formula, symmetry, theory, ρ_calc [g/cm³]
triclinic Ca6Ge8SbO24, P1, HSE06, 4.69